Calculated properties

When ScGa₃Al₂N₆ (space group P3m1, trigonal) is calculated with PET-OMat-S (machine-learned potential), the E_f is -0.98 eV atom⁻¹. We ran PET-OMat-S (machine-learned potential) on Si substituting for Ge (site 8 of 9) in SnGe9 (space group Cm) (1 in 27) and found that its energy of substitution is 0.12 eV.